Calculated properties

Calculations on As substituting for Co in fluorite-type CoSi2 (Fm-3m) (1 in 8) with r²SCAN yield a ΔE_sub of 2.70 eV.
With WC, we obtain for the (11-20) face of Ni3Cu (R-3m) (7.4 Å film) a vacuum work function of 4.16 eV.
With GGA-PBEsol, we obtain for Ba2SnSiS6 (C2) a mean atomic volume of 26.1 Å3/atom.
With HSE06, we obtain for Cd5S3Se2 (C2) a calculated widest gap in the density of states around EF of 1.814 eV and a calculated highest occupied to lowest unoccupied eigenvalue gap of 1.814 eV.
Calculations on a neutral Ti vacancy (V_Ti) (next to 3 Cu, 6 Ga and 4 Ti) in Ti3CuGa3 (C2/m) (42-atom cell, from the pure elements) with r²SCAN yield a formation enthalpy of 2.18 eV.
Calculations on Sn incorporated on the Bi sublattice (Sn_Bi) in alpha-LiBi (1 in 16) with SCAN (remark: doubtful: it includes the strain energy of another functional's geometry) yield a ΔE_sub of 0.18 eV.
With vdW-DF3-opt1, we obtain for the (100) face of Nb6VPt (I4/mmm) (11.4 Å film) a vacuum work function of 4.57 eV.
Calculations on the (010) face of V3S4 (trivanadium tetrasulfide) (C2/m) (7.9 Å film) with MACE-MPA-0 (machine-learned potential) (remark: not the ground state) yield a surface formation energy of 0.83 J m⁻².
With optPBE-vdW, we obtain for Sb incorporated on the Ge sublattice (Sb_Ge) (site 1 of 3) in ordered Ge0.75Si0.25 (Pmma) (1 in 24) (remark: doubtful: it includes the strain energy of another functional's geometry) a ΔE_sub of 0.95 eV.
With MS0, we obtain for Cd2SnGeP4 (I-4) a conduction-band effective mass of 0.09 m_0.
Calculations on the (11-20) surface of TaWMo2C4 (P3m1) (4.4 Å film) with PET-OMat-S (machine-learned potential) yield a surface formation energy of 3.29 J m⁻².
Calculations on MoWPd2Pt2 (Pmm2) with rSCAN (remark: doubtful: it includes the strain energy of another functional's geometry) yield an energy of mixing ΔE_mix (reference states: MoWPt4 and MoWPd4, both in space group Pmmn) of -24.27 meV per atom.
Calculations on K2Pd3Te4 (Fmmm) with GGA-PBEsol (remark: without LO-TO splitting) yield a top zone-centre optical mode of 220 cm⁻¹.
Calculations on Ge incorporated on the B sublattice (Ge_B) in Ca3BPO3 (P6_3/mmc) (1 in 6) with r2SCAN+rVV10 yield a calculated widest gap in the density of states around EF of 2.062 eV and a calculated highest occupied to lowest unoccupied eigenvalue gap of 0.478 eV.
With PET-OMat-S (machine-learned potential), we obtain for a neutral Cd vacancy (V_Cd) in K2CdSn (Cmcm) (32-atom cell, from the pure elements) a formation enthalpy of 1.12 eV.
Calculations on TaNb2Mo3 (P4/mmm) with GGA-PBEsol yield a lowest zone-center optical phonon frequency (negative if imaginary) of 77.04 cm⁻¹.